Calculated properties

Ag3Sb (Pmmn), point defect Pb_Ag (site 1 of 2), 16.7% Pb by GGA-PBE => electronic density of states near the Fermi level (within about 0.4 eV) 0.312 states/eV per atom
nickel germanide (NiGe), (100) slab, about 8 Å thick, with Al for the outermost Ge by GGA-PBE => work function φ 4.2 eV